Calculated properties

We ran PET-OMat-S (machine-learned potential) on Y<sub>2</sub>Zn<sub>2</sub>Al<sub>4</sub>SiGe (#38) and found that its G<sub>VRH</sub> is 21.86 GPa, its VRH Young's modulus is 59.92 GPa, its ν (Hill average) is 0.370, its isotropic aggregate V<sub>P</sub> is 4.795 km s⁻¹, its polycrystalline transverse sound velocity is 2.175 km s⁻¹ and its Debye temperature Θ<sub>D</sub> from the average sound velocity is 275.6 K.